Calculated properties

r²SCAN gives the C54 TiSi2(001) / 6.8 H atoms per nm² / C54 TiSi2(001) junction (listed from the bottom up, close-packed rows parallel, with a the shortest axis and c the longest) (remark: an idealized interface) an average Bader charge per H atom in the interlayer of -0.63 e, a minimum H–Si separation of 1.83 Å and a minimum H–Ti separation of 1.84 Å. r²SCAN predicts that an O atom (bonded to 2 In and 2 Zn; 3.11 Å from the defect) at interstitial H (charge -1; as H on metal; nearest metals Ga at 1.6 Å, Zn at 2.4 Å, In at 2.7 Å, In at 3.3 Å and In at 3.3 Å) in amorphous In-Ga-Zn-O (In:Ga:Zn = 2:1:1) (remark: such values missed their lab check; a learned potential made the glass; usually not the lowest form at this charge; the sign means little, as η is near 1) has a ¹⁷O QCC (C_Q) of -1.83 MHz and an EFG asymmetry parameter η of 0.97. rev-vdW-DF2 on r2SCAN+rVV10 geometries gives a single Ir adatom on suspended single-layer 1H-MoS$_{2}$ in which one vertical S pair is replaced by O (remark: the same calculation in r2SCAN+rVV10 missed its lab check; a site away from the opening is lower) an E$_{b}$ at the lowest-energy site, relative to the free atom (positive = bound) of 2.84 eV and an energy of the lowest-energy site referenced to the adatom on the pristine sheet of 0.61 eV. r2SCAN+rVV10 gives a 3-atom Fe cluster on bare monoclinic HfO2(-111) (lowest flat-lying form) a minimum Fe–Fe distance within the cluster of 2.40 Å, a nearest-neighbour distance to surface O of 1.93 Å, a total Bader charge of the cluster of 0.64 e, a m$_{s}$ of the cluster (Hirshfeld, net) of 8.6 μB and a binding energy of the cluster to the surface, relative to the free cluster in the same frozen geometry (positive if bound) of 4.56 eV. GGA-PBEsol predicts that an adsorbed Ag monomer on fully H-capped Si(111) (one H per topmost Si) (remark: the same calculation in r2SCAN+rVV10 missed its lab check on barriers) has a minimum activation energy for surface diffusion by hopping of 0.205 eV. r²SCAN gives an O atom (bonded to 2 In and 1 Ga; 1.91 Å from the defect) at interstitial H (charge -1; as a hydroxyl; nearest metals Ga at 2.3 Å, Zn at 2.4 Å, In at 2.6 Å, Zn at 2.9 Å and In at 3.0 Å) in underdense amorphous InGaZnO$_{4}$ of density 4.75 g/cm³ (remark: not checked against measurements; a learned potential made the glass; metals trap two of the electrons, and in HSE06 such forms are almost never as stable as charge +1; without the cell's charged background, about 0.2 eV higher per unit of positive charge; with the core hole its sign may differ) an initial-state O 1s core-level binding energy shift relative to the O average in the defect-free film of -0.10 eV and an O 1s binding energy shift in the initial-state approximation, relative to the same atom without the defect of -0.34 eV. optB88-vdW//rev-vdW-DF2 gives rutile ZnF$_{2}$ (remark: not checked against measurements) a ΔH$_{f}$(298 K) from Zn(s) and F$_{2}$(g, 1 bar), harmonic approximation of -2.466 eV per atom. r2SCAN+rVV10 predicts that planar-constrained hexagonal h-AlN with 25% of the cations replaced by Ca and 25% by Ti (fully relaxed, single Al$_{24}$Ca$_{12}$Ti$_{12}$N$_{48}$ SQS) has an effective coordination number around Al of 4.3, a mean bond distance of Al to its bonded neighbours of 1.971 Å, an effective coordination number around Ca of 4.8, a mean bond distance of Ca to its bonded neighbours of 2.280 Å, an effective coordination number around Ti of 4.2 and a mean bond distance of Ti to its bonded neighbours of 1.981 Å. RPBE gives Sc-Si divacancy in ScSi (space group Cmcm) (remark: the same calculation in r2SCAN missed its lab check on diffusion in compounds) an E$_{f}$,eff (300 °C, stoichiometric composition) of 3.11 eV. optB88-vdW//rev-vdW-DF2 predicts that NO overlayer on IrAl(110) with both Al and Ir exposed (cell cross-section 1.02 nm^2) (remark: not checked against measurements; lies above a mixture of thinner and denser layers in rev-vdW-DF2) has a mean energy of adsorption per adsorbed species at 8.8 nm⁻² (more negative = stronger binding, zero = unbound) of -1.56 eV. ωB97M-V//r2SCAN+rVV10 gives SiCl4 adsorbed on fluorinated hexagonal La2O3(0001), with 15.0 F per nm² (coverage 0.83 per nm², intact) (remark: not checked against measurements; one of several forms of this termination; the surface is metastable, as it has a lower form) a binding energy to the surface (negative if bound) of -0.64 eV. rev-vdW-DF2 gives atomic Cl adsorbed on Rh(111) (remark: this method missed its lab check) a ΔE$_{ads}$ (negative for stable adsorption) of -3.60 eV and a formation energy referenced to gas-phase HCl and H$_{2}$ of -1.33 eV. rev-vdW-DF2 predicts that AlI* + H* → Al* + HI* on Al/Sc-terminated Al$_{3}$Sc(111) (remark: this method puts whole depositions too far uphill) has a ΔE$_{r}$ (each adsorbed species calculated separately) of 1.57 eV. r2SCAN+rVV10 gives OH adsorbed on bare α-Al2O3(0001) (coverage 0.73 per nm², intact) a distortion energy of the surface on adsorption of 1.30 eV, an adsorbate distortion energy of 0.01 eV, a ΔE$_{int}$ of the deformed adsorbate and slab of -3.42 eV, an adsorption energy contribution from nonlocal vdW correlation of -0.06 eV, a ΔZPE of adsorption of 0.12 eV and a highest adsorbate harmonic frequency of 3883 1/cm. RPBE//r2SCAN+rVV10 predicts that the reaction Cl* + BuSH → SBu* + HCl (BuSH = butanethiol) on Cu(100), with half a layer of Cl in fourfold hollows (c(2×2)) (simulation cell cross-section 1.01 nm²) (remark: not checked against measurements) has an adsorbed-product state energy with respect to the isolated reactants of 0.67 eV, an overall reaction energy, separated reactants to separated products of 0.64 eV, a ΔE$_{r}$ for non-interacting reactants going to non-interacting products, with the surface annealed of 0.54 eV and an E$_{des}$ of the gaseous product of -0.02 eV. PBE0-D3(BJ)//ωB97X-D3(BJ) predicts that the gas-phase dissociative electron attachment e⁻ + RhMe(CO)2 → RhMe(CO)⁻ + CO (remark: not checked against measurements) has a 0 K thermochemical limit for the reaction of 0.29 eV. PBE0-D3(BJ)//ωB97X-D3(BJ) gives the gas-phase dissociative ionization e⁻ + SeMe(vinyl) → SeMe + C2H3⁺ + 2 e⁻ (remark: not checked against measurements) a 0 K thermochemical limit for the reaction of 11.81 eV. ωB97M-V/SMD//B3LYP-D4 gives the second transition state in the aqueous cleavage of the Si-O bond of Si(OH)3-OB(OH)2 (a cluster model of borosilicate glass) by water (helped by H3PO4) (3 further explicit waters, etchant at 1 mol/L, associative path; at this point: 2 H transfers) a WBI(Si–O_leaving) of 0.47, a net atomic charge of the silicon centre from intrinsic atomic orbitals of 1.87 e and an IAO atomic charge on the departing O atom of -0.83 e. r2SCAN+rVV10 gives cluster of 5 Ru atoms on Pt(111) (most stable isomer lying flat on the surface) a minimum Ru–Ru distance within the cluster of 2.48 Å, a nearest-neighbour distance to surface Pt of 2.55 Å, a total Bader charge of the cluster of 1.30 e, a m$_{s}$ of the cluster (Hirshfeld, net) of 0.0 μB and a binding energy of the cluster to the surface, relative to the free cluster in the same frozen geometry (positive if bound) of 14.21 eV. r2SCAN on r2SCAN+rVV10 geometries predicts that an N atom (in C6H18HfN3; bonded to 2 C and Hf) of the adsorbed product of the step Hf(NMe2)4 → Hf(NMe2)3* + NMe2* on pristine GaN(10-10) (surface coverage 1.01 nm⁻²) (remark: the product may have lower forms) has a ground-state Bader charge of N of -1.29 e, a Q$_{Bader}$ of N (final state, incl. core-hole charge) of -1.20 e and a Bader electron gain ΔN of the adsorbate in response to core ionization (overestimates the transferred charge) of 0.31. transition-state theory on HSE06-D3(BJ)//r2SCAN+rVV10 predicts that the reaction O-[C3H9Si]* + Hf(MeCp)2Me2 → O-Hf(MeCp)2Me* + [C3H9Si]Me (Hf(MeCp)2Me2 = dimethylbis(methylcyclopentadienyl)hafnium) at a full inhibitor layer of (dimethylamino)trimethylsilane (bound by SiMe3(NMe2) + H* → SiC3H9* + C2H7N; 2.8 per nm²) on amorphous SiO$_{2}$ with 4.1 OH per 100 Å² of surface (surface cell area 1.45 nm², p = 10 Pa) (remark: not checked against measurements; a higher saddle may lie on the way; one patch of a glass that a learned potential made; the slab has a lower form; with estimated vibrations) has a common logarithm of the net per-site reaction rate in s⁻¹ at 150 °C, competition from other reactions ignored of -33.4, a common logarithm of the net per-site reaction rate in s⁻¹ at 250 °C, competition from other reactions ignored of -27.4 and a common logarithm of the net per-site reaction rate in s⁻¹ at 350 °C, competition from other reactions ignored of -23.4. r2SCAN+rVV10 gives one Hf atom on free-standing monolayer 1T-PtSe2 with one Se vacancy in the upper face (remark: not checked against measurements; may not be converged; from below, a trap on the path costs more to leave) a top-to-bottom penetration barrier (E$_{b}$) from the as-landed adsorbed state of 3.63 eV and a penetration barrier from below, relative to the landing site of 0.20 eV. DLPNO-CCSD(T)/CBS//B3LYP-D4 plus ωB97M-V/SMD solvation with no outer waters gives the aqueous half-reaction [TeOF5]⁻ + 2 H⁺ + 2 e⁻ ⇌ [TeF5]⁻ + H2O (remark: the same calculation in ωB97M-V/SMD missed its lab check; the method's mean absolute error on like measurements is 0.29 V) a standard reduction potential vs. SHE of 1.27 V. r2SCAN+rVV10 gives SF6 adsorbed on bare Ru(0001) (coverage 0.99 per nm², intact) (remark: this method missed its lab check; at best metastable, as a reacted form is lower in r2SCAN+rVV10) a binding energy to the surface (negative if bound) of -0.31 eV.